First-principles data

[PBEsol ΔSCF on r²SCAN+rVV10 geometries] bare monoclinic-phase HfO2 (-111) substrate, surface Hf atom (bonded to 6 O, and to I of the adsorbate; 1.4 Å below the adsorbate-free surface's top heavy atom; one of 4 alike) beside reacted TiI4 (split into I3Ti (on Hf and O) and I (on Hf)), θ = 0.76 nm⁻² (remark: its lab check passed, but had no case like this; its calibration, in a metal, may not carry over; other products may be lower; less sure for a transition metal in a compound): BE(Hf 4f7/2) relative to E_vac of the surface prior to adsorption (single-line experimental calibration) = 21.37 eV
[LC-ωPBE-D3(BJ)/SMD//B3LYP-D4 with no outer waters] aqueous conversion of [Mn(C2H7O7P2)(H2O)4]⁺ (octahedral, sextet, ligand bound by 2 phosphoryl O, protonated at alcohol O and phosphoryl O ×3) to [Mn(C2H7O7P2)(H2O)3]⁺ (octahedral, sextet, ligand bound by 1 alcohol OH and 2 phosphoryl O, protonated at coordinated alcohol O and phosphoryl O ×3), balanced by liquid water; ligand, in any protonation state: 1-hydroxyethane-1,1-diphosphonate (remark: not checked against measurements): ΔG°(25 °C) = 3.3 kJ mol⁻¹
[HSE06] V_O–2F complex near the o-HfO2(100)/a-SiO2 interface, 0.7 Å beyond interface 1, inside orthorhombic HfO2 (remark: one site in one model; a metastable level; this method missed its lab check): ε(-1/-2) − E_VBM (orthorhombic HfO2) = 5.39 eV
[r²SCAN with HSE06 band edges] MgZnO2 in Pmc21, Hf(Mg) defect, ordered alloy (remark: a further charge may be stable): upper limit of the stable charge-state range = 2 e, lowest stable charge state q = 1 e
[r²SCAN+rVV10] metal-ferroelectric-metal stack of (111)-oriented Pca2_1 Hf0.5Zr0.5O2 and Pt(111) electrodes at zero bias, 6 cation planes thick, ordered alloy, fcc Pt strained to fit the film, abrupt single-domain model, polarization counted from cubic fluorite, with 1/2 O added and 1/2 H added for each outermost cation at its top interface, polarized toward the top interface, at the interface that the polarization points toward (remark: not checked against measurements; an electrode reconstructed; the film reconstructed here): number of contacts from film Zr to electrode Pt, normalized by interface area = 4.4 per nm², smallest interatomic separation between film-side Zr and electrode-side Pt = 3.52 Å, ⟨d⟩ of Zr(film)–Pt(electrode) contacts = 3.53 Å
[r2SCAN] amorphous indium gallium oxide with an atomic In:Ga ratio of 1:2, O atom (bonded to 2 In and 2 Ga; 3.02 Å from the defect) at an O vacancy (charge +2; the missing O was bonded to 1 In and 2 Ga; nearest metals Ga at 1.8 Å, In at 2.1 Å, Ga at 2.6 Å, Ga at 3.2 Å and In at 3.3 Å) (remark: such values missed their lab check; a learned potential made the glass; includes a lasting rearrangement of the glass; the sign means little, as η is near 1): ¹⁷O quadrupole coupling constant (C_Q) = -1.57 MHz, η_Q = 0.99
[r2SCAN] TaB2 in P6/mmm, Nb diffusing by the vacancy mechanism, substituting for Ta, as a complex with a vacant Ta site: net Bader charge of the Nb atom in the transition state = 1.30 e, local magnetic moment on Nb in the transition state = 0 μB, relaxation volume at the saddle point = 3.8 Å³, minimum Nb-B distance at the transition state = 2.36 Å, minimum Nb-Ta distance at the transition state = 2.73 Å
[DD-r²SCAN] β-Ga2O3 in C2/m, vacancy of Ga next to interstitial H, on the Ga site with 4 O neighbours at a mean 1.84 Å, net spin 1 μB at charge -1 and 0 μB at charge -2, in a metastable form at charge -2 (remark: such values missed their lab check): Franck–Condon relaxation energy in charge state -1 after a vertical transition from charge state -2 = 1.34 eV, S (q = -1, from the q = -2 geometry) = 32, effective harmonic phonon energy of the q = -1 potential energy curve in the -1/-2 configuration coordinate diagram = 37 meV, Franck–Condon relaxation energy in charge state -2 after a vertical transition from charge state -1 = 1.38 eV, S (q = -2, from the q = -1 geometry) = 30, effective harmonic phonon energy of the q = -2 potential energy curve in the -1/-2 configuration coordinate diagram = 41 meV
[binary-encounter-Bethe (BEB) theory on Hartree-Fock orbitals with an ωB97M-V threshold] gaseous In(NMe2)2, name: bis(dimethylamido)indium (remark: this method missed its lab check; its ionization threshold is unsure): σ_max (total electron-impact ionization) = 20.0 Å²
[harmonic transition-state theory on r²SCAN+rVV10//rev-vdW-DF2] reaction PtCl2(CO)2* → PtCl2(CO)* + CO* on Si-terminated PtSi(011) (axes b < a < c) precovered with 2.5 H per nm², simulation cell of 1.58 nm² in the surface plane (remark: the same calculation in rev-vdW-DF2 missed its lab check on clean surfaces' barriers; a pose with a barely broken bond is lower; an adsorbed state may be short-lived; it may split as it lands; a lower path, on which other bonds change too, may exist; may be too fast, as any rise to the separated fragments isn't counted): 200 °C forward rate constant, log10(k/s⁻¹) = 9.8, 300 °C forward rate constant, log10(k/s⁻¹) = 10.5, 400 °C forward rate constant, log10(k/s⁻¹) = 11.0
[LC-ωPBE-D3(BJ)/SMD//B3LYP-D4 with no outer waters] aqueous conversion of [WO2(C6H5O)(OH)2]⁻ (trigonal bipyramidal, singlet, ligand bound by 1 phenolic O) to [WO3(C6H5O)]⁻ (tetrahedral, singlet, ligand bound by 1 phenolic O), balanced by liquid water; ligand, in any protonation state: phenolate (remark: not checked against measurements): ΔG°(25 °C) = -5.5 kJ mol⁻¹
[r²SCAN with HSE06 band edges] HfZrO4 in Cmmm, Pd(i) defect (remark: a lower state may be missing; a charge may not be stable; such peaks were too low in GaN): E_em (radiative e⁻ capture, initial charge +2) = 1.36 eV